formula; symmetry; system; method; remark; result
hexagonal Hf5Ge3; P6_3/mcm; Pb dopant on a Hf site (8-fold site), 1 in 20; r2SCAN; -; electronic DOS in a window of about ±0.4 eV centered on the Fermi energy 0.491 states/eV per atom
tetragonal Mg6In2N; P4/mmm; neutral Ne interstitial defect, 36-atom cell; PBEsol; -; electronic DOS in a window of about ±0.4 eV centered on the Fermi energy 0.326 states/eV per atom
monoclinic Cu2Te; C2/m; neutral Te self-interstitial, 24-atom cell; r2SCAN+D3(BJ); -; electronic DOS in a window of about ±0.4 eV centered on the Fermi energy 0.277 states/eV per atom
orthorhombic Au6Ag5Ge; Immm; -; HSE06; -; electronic DOS in a window of about ±0.4 eV centered on the Fermi energy 0.249 states/eV per atom
MgScIr4Ga2; P4/mmm; Sn substituting for Ga (site 2 of 2), 25% Sn; HSE06; -; electronic DOS in a window of about ±0.4 eV centered on the Fermi energy 0.106 states/eV per atom
monoclinic Pb2HgSnTe2Se2; P2/m; -; r2SCAN-L; -; electronic DOS in a window of about ±0.4 eV centered on the Fermi energy 0.254 states/eV per atom
Co2AuSi4; R-3m; -; vdW-DF-C09; -; electronic DOS in a window of about ±0.4 eV centered on the Fermi energy 0.395 states/eV per atom
rhombohedral Ca2S; R-3m; -; r2SCAN; -; electronic DOS in a window of about ±0.4 eV centered on the Fermi energy 0.402 states/eV per atom
Y3Ag3Si2Ge; P31m; Sb substituting for Si, 1 in 6; PBEsol; -; electronic DOS in a window of about ±0.4 eV centered on the Fermi energy 0.227 states/eV per atom
tetragonal La2Sc2Ge2N; I4/mmm; neutral La-on-Sc antisite defect, 35-atom cell; r2SCAN+SOC; -; electronic DOS in a window of about ±0.4 eV centered on the Fermi energy 0.594 states/eV per atom
orthorhombic Ta2W5Mo; Pbam; neutral W vacancy (site 2 of 3), 32-atom cell; HSE06; -; electronic DOS in a window of about ±0.4 eV centered on the Fermi energy 0.424 states/eV per atom
TiNiSi-type LaPdSn; -; Ba dopant on a La site, 1 in 8; r2SCAN+SOC; -; electronic DOS in a window of about ±0.4 eV centered on the Fermi energy 0.657 states/eV per atom
tetragonal SrAg2GaSn; I4mm; neutral Ga-on-Ag antisite defect, 25-atom cell; r2SCAN-L; -; electronic DOS in a window of about ±0.4 eV centered on the Fermi energy 0.390 states/eV per atom
trigonal Zr3RuRh2; P-3m1; Hf dopant on a Zr site (next to 5 Rh and 3 Ru), 1 in 18; LDA; -; electronic DOS in a window of about ±0.4 eV centered on the Fermi energy 0.877 states/eV per atom
SrMg3Cu8; P3m1; Mn substituting for Cu (next to 6 Cu, 3 Mg and 3 Sr), 1 in 24; mBEEF; -; "electronic DOS in a window of about ±0.4 eV centered on the Fermi energy 0.373 states/eV per atom; electron spin polarization in an energy window around EF -6.45 %; total magnetic moment per cell 4.282 μ_B; maximum spin magnetic moment on a single atom 4.064 μ_B"
trigonal MgCu8In3; P3m1; -; HSE06; -; electronic DOS in a window of about ±0.4 eV centered on the Fermi energy 0.199 states/eV per atom
tetragonal Mg2Hf2Ti; I4/mmm; neutral H interstitial defect, 25-atom cell; GAM; -; electronic DOS in a window of about ±0.4 eV centered on the Fermi energy 0.745 states/eV per atom
AlB2; P6/mmm; -; optB86b-vdW; -; electronic DOS in a window of about ±0.4 eV centered on the Fermi energy 0.126 states/eV per atom
Sr3Pd2Al9; Immm; Sn substituting for Al (4-fold site), 5.56% Sn; OFR2; -; electronic DOS in a window of about ±0.4 eV centered on the Fermi energy 0.393 states/eV per atom
orthorhombic ScPtGe; Pnma; neutral Pt self-interstitial, 24-atom cell; optB88-vdW; -; electronic DOS in a window of about ±0.4 eV centered on the Fermi energy 0.379 states/eV per atom
trigonal HfTi3C2As2; P3m1; W dopant on a Ti site (site 1 of 3), 1 in 12; r2SCAN+SOC; -; electronic DOS in a window of about ±0.4 eV centered on the Fermi energy 0.480 states/eV per atom
Zr8C4N; R-3m; -; HSE06; doubtful: the average over energy may be far from the value at the Fermi level itself, and can even change the other way; electronic DOS in a window of about ±0.4 eV centered on the Fermi energy 0.269 states/eV per atom
monoclinic PtSTe; Pm; -; optB88-vdW; -; electronic DOS in a window of about ±0.4 eV centered on the Fermi energy 0.347 states/eV per atom
Mo3W5N8; C2/m; -; r2SCAN+D3(BJ)-ATM; -; electronic DOS in a window of about ±0.4 eV centered on the Fermi energy 0.332 states/eV per atom
orthorhombic V4GaC2; Cmcm; -; optPBE-vdW; -; electronic DOS in a window of about ±0.4 eV centered on the Fermi energy 0.653 states/eV per atom
orthorhombic RhPd2Cu5; Fmmm; -; PBEsol; -; electronic DOS in a window of about ±0.4 eV centered on the Fermi energy 0.941 states/eV per atom
Ti2CoIrGe2; Pmc21; -; PBEsol; -; "electronic DOS in a window of about ±0.4 eV centered on the Fermi energy 0.743 states/eV per atom; energy of mixing ΔE_mix (reference states: TiIrGe and TiCoGe, both in space group Pnma) 3.358 meV per atom"
ZrTi3Fe4; P4/mmm; neutral Ti-on-Zr antisite, 32-atom cell; OFR2; doubtful; electronic DOS in a window of about ±0.4 eV centered on the Fermi energy 0.527 states/eV per atom
Ga3AlSb4; I222; In substituting for Ga (site 2 of 2), 1 in 9; PBEsol; -; electronic DOS in a window of about ±0.4 eV centered on the Fermi energy 0.391 states/eV per atom
monoclinic Mo2Sb3; C2/m; Bi dopant on a Sb site (site 3 of 3), 1 in 18; PBEsol; doubtful: the average over energy may be far from the value at the Fermi level itself, and can even change the other way; electronic DOS in a window of about ±0.4 eV centered on the Fermi energy 0.490 states/eV per atom
cubic LaYGaAl; F-43m; Zn dopant on an Al site, 1 in 16; r2SCAN; -; electronic DOS in a window of about ±0.4 eV centered on the Fermi energy 0.445 states/eV per atom
tetragonal BaLaCuO4; I4mm; Zn dopant on a Cu site, 1 in 5; r2SCAN; doubtful: the average over energy may be far from the value at the Fermi level itself, and can even change the other way; electronic DOS in a window of about ±0.4 eV centered on the Fermi energy 0.258 states/eV per atom